DFT results

Formula, Space group, Case, Method, Remark, Result
Ga6N3P2As, Pm, -, DFT (r2SCAN), -, "near-Fermi-level density of states (DOS, window half-width ≈ 0.4 eV) 0.026 states/eV per atom"
Zr₂Ti₂VN₅, R3m, "N-site S (next to 3 V and 3 Zr), 1-in-20 replacement", DFT-PBEsol, -, "near-Fermi-level density of states (DOS, window half-width ≈ 0.4 eV) 0.418 states/eV per atom"
Cs₂HgF₅, P4/mmm, "neutral F-site vacancy (6-fold site), calculated in a cell of 32 atoms", DFT (r2SCAN), -, "near-Fermi-level density of states (DOS, window half-width ≈ 0.4 eV) 0.400 states/eV per atom"
MgSc₂Au, P4/mmm, "Mg-site Ag, doped with 25% silver", hybrid DFT (HSE06), -, "near-Fermi-level density of states (DOS, window half-width ≈ 0.4 eV) 0.397 states/eV per atom"
Ti₄TaGe₃, I4/mcm, "neutral Ti-site vacancy, calculated in a cell of 32 atoms", hybrid DFT (HSE06), -, "near-Fermi-level density of states (DOS, window half-width ≈ 0.4 eV) 0.513 states/eV per atom"
PtIn₂, Fm-3m, -, MS2, -, "near-Fermi-level density of states (DOS, window half-width ≈ 0.4 eV) 0.380 states/eV per atom"
Mg₃Y₃Cu₂Ga, P31m, "neutral Cu-site vacancy, calculated in a cell of 27 atoms", SOGGA, -, "near-Fermi-level density of states (DOS, window half-width ≈ 0.4 eV) 0.754 states/eV per atom"
Hf₃Co₃Ga, Cmcm, "Ga-site Si, 1-in-6 replacement", hybrid DFT (HSE06), -, "near-Fermi-level density of states (DOS, window half-width ≈ 0.4 eV) 0.540 states/eV per atom"
Ni₆InSb, P4/mmm, "Ni-site Fe (next to 4 In and 8 Ni), 1-in-24 replacement", r²SCAN+rVV10, -, "near-Fermi-level density of states (DOS, window half-width ≈ 0.4 eV) 0.629 states/eV per atom; spin polarization P close to the Fermi level -15.15 %; cell spin magnetic moment 4.015 μ_B; largest on-site spin moment 3.066 μ_B"
BaAu₂In, R-3m, "neutral Au-site vacancy, calculated in a cell of 32 atoms", DFT-PBEsol, -, "near-Fermi-level density of states (DOS, window half-width ≈ 0.4 eV) 0.556 states/eV per atom"
HfZrTiPtAu₂Al₃, Pm, -, DFT (r2SCAN), -, "near-Fermi-level density of states (DOS, window half-width ≈ 0.4 eV) 0.409 states/eV per atom; ΔE_mix vs. Amm2 HfZr₂PtAu₂Al₃ and Amm2 HfTi₂PtAu₂Al₃ 1.237 meV/atom"
CaMgY₂, P4mm, "Ca-site Zr, 1-in-8 replacement", DFT (r2SCAN), -, "near-Fermi-level density of states (DOS, window half-width ≈ 0.4 eV) 1.259 states/eV per atom"
TiTaC₂, I4₁/amd, -, DFT (r2SCAN), -, "near-Fermi-level density of states (DOS, window half-width ≈ 0.4 eV) 0.266 states/eV per atom"
Mg₄Rh₃Ni, R-3m, "neutral Rh-site vacancy (8-fold site), calculated in a cell of 32 atoms", DFT (r2SCAN), -, "near-Fermi-level density of states (DOS, window half-width ≈ 0.4 eV) 0.552 states/eV per atom"
Sc₄Rh₇Ge₆, Im-3m, "Sc-site Hf, 1-in-8 replacement", HISS, -, "near-Fermi-level density of states (DOS, window half-width ≈ 0.4 eV) 0.301 states/eV per atom"
MoAl₁₂, Im-3, "Al-site Ti, doped with 4.17% titanium", DFT (LDA), -, "near-Fermi-level density of states (DOS, window half-width ≈ 0.4 eV) 0.392 states/eV per atom"
Zr₂AgAl₂, P4/mbm, -, v2-sregTM, -, "near-Fermi-level density of states (DOS, window half-width ≈ 0.4 eV) 0.506 states/eV per atom"
AgIn₃Sn₂S₈, R3m, "S-site Br (next to 1 Ag, 2 In and 1 Sn), 1-in-16 replacement", DFT-PBEsol, -, "near-Fermi-level density of states (DOS, window half-width ≈ 0.4 eV) 0.103 states/eV per atom"
D022 NbAl₃, I4/mmm, -, TM, -, "near-Fermi-level density of states (DOS, window half-width ≈ 0.4 eV) 0.180 states/eV per atom"
WPd₅Cu₄, P4/mmm, "neutral Cu-site vacancy (site 2 of 2), calculated in a cell of 40 atoms", DFT (r2SCAN), -, "near-Fermi-level density of states (DOS, window half-width ≈ 0.4 eV) 0.725 states/eV per atom"
MnFeNi6, P4/mmm, "Co substituting for Ni (site 5 of 5), 8.33% Co", hybrid DFT (HSE06), -, "near-Fermi-level density of states (DOS, window half-width ≈ 0.4 eV) 0.229 states/eV per atom; spin polarization P close to the Fermi level -9.37 %; cell spin magnetic moment 24.5 μ_B; largest on-site spin moment 3.949 μ_B"
Pd₂AgSe₄, Fd-3m, "neutral Ag-on-Pd antisite, calculated in a cell of 56 atoms", hybrid DFT (HSE06), -, "near-Fermi-level density of states (DOS, window half-width ≈ 0.4 eV) 0.389 states/eV per atom"
1T-PtSe2, P-3m1, "Bi substituting for Pt, 1 in 9", DFT (LDA), -, "near-Fermi-level density of states (DOS, window half-width ≈ 0.4 eV) 0.233 states/eV per atom"
Ti₂W₄CN₅, P3m1, -, hybrid DFT (HSE06), -, "near-Fermi-level density of states (DOS, window half-width ≈ 0.4 eV) 0.322 states/eV per atom"
scheelite-type USiO₄, -, -, LDA (VWN), doubtful, "near-Fermi-level density of states (DOS, window half-width ≈ 0.4 eV) 0.987 states/eV per atom; spin polarization P close to the Fermi level 97.96 %"
Mn₂CoGa, F-43m, -, hybrid DFT (HSE06), -, "near-Fermi-level density of states (DOS, window half-width ≈ 0.4 eV) 0.540 states/eV per atom; spin polarization P close to the Fermi level -56.87 %; largest on-site spin moment 4.226 μ_B"
Sc₂Zr₂BiAs, I4mm, "Bi-site Pb, 1-in-5 replacement", SOGGA, -, "near-Fermi-level density of states (DOS, window half-width ≈ 0.4 eV) 0.879 states/eV per atom"
Sc₄Os₇Ge₆, Im-3m, "Sc-site Ta, 1-in-8 replacement", DFT-PBEsol, -, "near-Fermi-level density of states (DOS, window half-width ≈ 0.4 eV) 0.646 states/eV per atom"
Y2ScAs2, P4/mbm, "Sb substituting for As, 1 in 12", hybrid DFT (HSE06), -, "near-Fermi-level density of states (DOS, window half-width ≈ 0.4 eV) 0.585 states/eV per atom"
AgSbSe₃, C2/m, -, DFT (r2SCAN), -, "near-Fermi-level density of states (DOS, window half-width ≈ 0.4 eV) 0.419 states/eV per atom"
TiNb4Ge3, I4/mcm, -, HSE12s, -, "near-Fermi-level density of states (DOS, window half-width ≈ 0.4 eV) 0.492 states/eV per atom"
Y₄CuSn₈, Pmm2, -, HSE12s, doubtful, "near-Fermi-level density of states (DOS, window half-width ≈ 0.4 eV) 0.303 states/eV per atom"